Q: What does DFT (PBEsol) give for ordered MnS0.5Se0.5 (No. 21) (shear strain of +1.12% between the [001] and [100] directions)?
A: The largest spin moment on one atom is 3.935 μB.